Simulation summary

| Crystal | Space group | Method | Average static dielectric constant | Mean polar phonon frequency [meV] | Mean phonon energy [meV] |
|---|---|---|---|---|---|
| ordered AgAlTe1.5Se0.5 | No. 5 | DFT-r2SCAN | 9.2 | 30 | 19 |